Simulation summary

[r²SCAN] rutile MgF2 (space group P42/mnm): calculated largest energy gap near the Fermi level = 7.980 eV, calculated occupied-unoccupied gap = 7.980 eV; vs experiment: optical gap 11.8 eV (single crystal, approximate one-photon absorption edge)
[GGA-PBE] NaNbO2 (11-20) surface (space group P6_3/mmc), 6.0 Å film: average nearest-neighbor distance = 2.088 Å, extent of the slab's atomic coordinates along the surface normal = 5.339 Å, minimum interatomic distance = 1.928 Å
[GGA-PBEsol] Pb4HfZrSn2O12 (space group Amm2): density = 9.078 g/cm³, average nearest-neighbor distance = 2.129 Å, a-axis lattice constant = 8.160 Å, b lattice parameter = 8.207 Å, length of lattice vector c = 8.346 Å, average distance d_avg from Hf to the 6 nearest atoms = 2.067 Å
[LDA] α-SnO (space group P4/nmm), ultrathin sheet, 3 layers: E_vac − E_CBM = 3.94 eV; vs experiment: SnO (P4/nmm): electron affinity 3.8 eV (printed film about 4 nm thick, UPS)
[GGA-PBEsol] β-Ge3N4, neutral vacant germanium site (VGe), 28-atom cell (remark: doubtful): maximum atom-resolved spin moment = 0.385 μB
[GGA-PBE] MgCdZn2O4 (space group Pm): calculated bandgap = 0.74 eV
[PBE+D3(BJ)] Cd2ZnTe3 (11-20) surface (space group P3m1), 9.0 Å film (remark: doubtful: it includes the strain energy of another functional's geometry): surface energy σ = 0.36 J/m2
[LDA] HfZrWMo3 (space group R3m), neutral Mo-on-Hf antisite, 24-atom cell, from the pure elements (remark: doubtful: it includes the strain energy of another functional's geometry): formation energy E_f = 1.90 eV
[r²SCAN] InGaS3 (010) surface (space group Cm), 7.7 Å film (remark: doubtful: it includes the strain energy of another functional's geometry): surface energy σ = 0.35 J/m2
[MACE-MPA-0 (machine-learned potential)] Pd2Pt2Al3Ge (space group P1): V/N = 14.8 Å³/atom
[MACE-MPA-0+D3(BJ) (machine-learned potential)] Sr3SnHf2O9 (space group Cmmm): V/N = 13.8 Å³/atom
[r²SCAN] PtNi2, (001)-cut slab, about 12 Å thick ({110} on the underlying cubic axes), with Ru for the outermost Ni: net magnetic moment μ = 0.80 μB/atom
[PBE+D3(BJ)] TaWS4 (space group P-6m2): a-axis lattice constant = 3.228 Å, length of lattice vector c = 12.01 Å
[LDA] CuGaGe2O6 (space group R3), neutral vacant copper site (VCu), 40-atom cell: near-Fermi-level density of states (DOS, window half-width ≈ 0.4 eV) = 0.180 states/eV per atom
[BLYP] Sc3Pb (100) surface (space group I4/mmm), 4.3 Å film: calculated bandgap = 0.00 eV
[GGA-PBEsol] HfSiC2 (space group P63mc), (10-10) surface, 14.6 Å film: calculated bandgap = 0.00 eV
[GGA-PBEsol] IrCoSi4 (space group R-3m), neutral cobalt interstitial (Co_{i}), 24-atom cell: near-Fermi-level density of states (DOS, window half-width ≈ 0.4 eV) = 0.339 states/eV per atom
[HSE06+D3(BJ)] Rb2SnO2 (space group P212121), (100) surface, 5.9 Å film: calculated min. direct gap = 2.608 eV
[GGA-PBE] Pd4GeSi3 (space group R3), substitutional tin impurity at the germanium site (SnGe), 1 in 4: substitutional energy = 0.26 eV
[GGA-PBE] GaAlAsSb (space group Pmm2), neutral Al vacancy, 32-atom cell, from the pure elements: formation energy E_f = 2.57 eV
[r²SCAN] BaAgBi (space group P63/mmc), (11-20) surface, 4.9 Å film: surface energy σ = 0.60 J/m2
[r²SCAN] C14 Laves phase NbFe2 (space group P6_3/mmc), substitutional hafnium impurity at the niobium site (HfNb), 25% Hf: near-Fermi-level density of states (DOS, window half-width ≈ 0.4 eV) = 0.890 states/eV per atom, degree of spin polarisation around EF = 10.15 %, total magnetization of the cell = 14.81 μB, maximum atom-resolved spin moment = 2.325 μB
[PBE+D3(BJ)] hcp La (0001) surface (space group P6_3/mmc), 9.1 Å film: work function φ = 3.12 eV; vs experiment: La (A3 (hexagonal), P63/mmc): work function 3.3 eV (thermionic emission)
[HSE06@PBE] CdSe, (110)-cut slab, about 9 Å thick, with Te for the outermost Se: calculated min. direct gap = 1.858 eV